First-principles data

## gaseous CoOCl, name: chlorooxocobalt
binary-encounter-Bethe (BEB) theory on Hartree-Fock orbitals with an ωB97M-V threshold results
remark: not checked against measurements; its ionization threshold is unsure; Hartree-Fock's electronic state may differ from DFT's
total electron-impact ionization cross section at 100 eV: 7.06 Å²
total electron-impact ionization cross section at 200 eV: 6.03 Å²
total electron-impact ionization cross section at 500 eV: 3.85 Å²
total electron-impact ionization cross section at 1000 eV: 2.43 Å²

## 4H-SiC (P6_3mc), F_C-O_i pair, polytype 4H, quasicubic (k) C lattice site, defect charge 0, total spin 1/2, point group ≈ Cs
DD-PBE0 on HSE06 geometries results
remark: probably depends on the cell's size
total carbon spin population: 0.20 electrons
total fluorine spin population: 0.02 electrons
total oxygen spin population: 0.02 electrons
total silicon spin population: 0.76 electrons

## gas-phase dissociative electron attachment e⁻ + SnCl3(OPh) → SnCl3 + OPh⁻
r2SCAN-D4//ωB97X-D3(BJ) results
remark: not checked against measurements
thermochemical onset at 0 K: -0.06 eV

## adsorption structure of SiCl4 on bare, non-hydroxylated m-HfO2(-111), coverage 0.76 per nm², reacted: split into SiCl3 (on Hf and O) and Cl (on Hf), 1 Si-Cl bond opened
RPBE-D3//r2SCAN+rVV10 results
remark: not checked against measurements; other products may be lower
adsorption energy with surface reaction, referenced to the gas-phase molecule (exothermic negative): -2.16 eV

## LuOs3B2 (P6/mmm), r2SCAN structure
PBEsol + Boltzmann transport with a constant mean free path results
remark: the same calculation in r2SCAN missed its lab check; the mean Hall coefficient's sign depends on the scattering that is assumed
ordinary R_H (B ∥ a, B → 0, 295 K): 0.276 ×10⁻¹⁰ m³/C
ordinary weak-field Hall coefficient at 295 K with the field along the c axis (negative for electron-like carriers): 0.435 ×10⁻¹⁰ m³/C
ordinary R_H at 295 K (low-field limit, directional average, negative if electron-like): 0.329 ×10⁻¹⁰ m³/C

## Ta((CH3)3CN)(N(CH3)2)2(NH) adsorbed on N-terminated ε-TaN(10-11)
optB88-vdW//rev-vdW-DF2 results
remark: the same calculation in rev-vdW-DF2 missed its lab check
E_form using solid Ta and CH4, NH3 and H2 gases as references: 0.63 eV

## a-In–Ga–Zn–O with cation ratio In:Ga:Zn = 1:3:2, 12 O atoms (those within 4 Å of the defect) at an O vacancy holding one H (charge +1; as H on metal; the missing O was bonded to 3 Ga; nearest metals Ga at 1.7 Å, Ga at 2.0 Å, Ga at 2.2 Å, Ga at 3.5 Å and Ga at 3.5 Å)
r2SCAN results
remark: not checked against measurements; a learned potential made the glass; without the cell's charged background, about 0.2 eV higher per unit of positive charge
mean O 1s binding energy shift in the initial-state approximation, relative to the same atoms without the defect: 0.27 eV

## the gas-phase addition MoO2F2 + SiH4 → Mo(SiH3O)(OH)F2
transition-state theory with Eckart tunneling on r2SCAN-D4//ωB97X-D3(BJ) results
remark: not checked against measurements; needs a change of spin, so may be far slower; may be far slower at low pressure; a path in another spin may be far faster
common logarithm of the limiting high-pressure second-order rate constant in cm³/(molecule·s) at 100 °C via the singlet pathway: -33.9
common logarithm of the limiting high-pressure second-order rate constant in cm³/(molecule·s) at 200 °C via the singlet pathway: -29.7
common logarithm of the limiting high-pressure second-order rate constant in cm³/(molecule·s) at 300 °C via the singlet pathway: -26.8
common logarithm of the limiting high-pressure second-order rate constant in cm³/(molecule·s) at 400 °C via the singlet pathway: -24.8

## the reaction CHCHCHCHCHO* + O* → CHCHCHCCHO* + OH* on Cu(111)
harmonic transition-state theory on RPBE//rev-vdW-DF2 results
log10 of the forward rate coefficient in s⁻¹ per surface site at 200 °C, for unit coverages of the reactants: 6.5
log10 of the forward rate coefficient in s⁻¹ per surface site at 300 °C, for unit coverages of the reactants: 7.7
log10 of the forward rate coefficient in s⁻¹ per surface site at 400 °C, for unit coverages of the reactants: 8.5
300 °C reverse rate constant per site at unit coverages, log10(k/s⁻¹): 5.3

## amorphous MoO3 with 4.1 × 10¹⁴ OH/cm² (model of Mo native oxide), reaction O-H* + Hf(NO3)4 → O-Hf(NO3)3* + HNO3, in-plane cell area 1.46 nm²
ωB97M-V//r2SCAN+rVV10 results
remark: r2SCAN+rVV10 missed its lab check on barriers; one patch of a glass that a learned potential made
activation barrier from the adsorbed state: 0.79 eV
apparent barrier (transition state vs. separated reactants): -0.32 eV

## the gas-phase dissociation AlMe2(NH2)⁺ → AlMe(NH2)⁺ + CH3
ωB97M-V//ωB97X-D3(BJ) results
remark: not checked against measurements
energy of dissociation at 0 K: 0.97 eV

## gas-phase reaction CH3CCH → CH2CCH + H
rev-vdW-DF2//PBE0-D3(BJ) results
heat of reaction, ΔH, at 298 K: 367.6 kJ/mol